amorphous HfO2 with 6.7 OH groups/nm², C atom (bonded to 3 H and Si; one of 2 alike) of intact adsorbed SiMe2(NMe2)2, at a coverage of 0.84/nm² | HSE06 ΔSCF on r2SCAN+rVV10 geometries (remark: its lab check passed, but had no case like this; one small patch, and a learned potential made the glass) | C 1s BE (vs. E_vac of the adsorbate-free surface, one-point calibration to experiment) 288.70 eV